Crystal & Space group & Case & Functional & Remark & ⁵⁵Mn principal hyperfine coupling constant of smallest magnitude [MHz] & Manganese-55 hyperfine tensor eigenvalue with the second-largest absolute value [MHz] & ⁵⁵Mn hyperfine matrix eigenvalue with the largest absolute value [MHz] & Core-polarisation part of the ⁵⁵Mn Fermi contact term [MHz] \\
\hline
hexagonal La$_2$O$_3$ & P$\bar{3}$m1, No. 164 & Mn$_\text{La}$, charge -1, spin 5/2, about C3v symmetry, nucleus: Mn with 4 O at 2.08 to 2.15 Å, part of the defect and with the most spin & DFT-HSE06 & transition-metal guests' couplings missed their lab check; the orbital term is left out, and may be large & -116 & -116 & -121 & -233 \\
bixbyite yttria & - & substitutional manganese impurity at the yttrium site, charge +1, spin 3/2, on the Y site with 6 O at a mean 2.28 Å, about S6 symmetry, nucleus: Mn with 6 O at 1.99 to 2.00 Å, part of the defect and with the most spin & DFT-HSE06 & transition-metal guests' couplings missed their lab check; the orbital term is left out, and may be large & -109 & -130 & -130 & -276 \\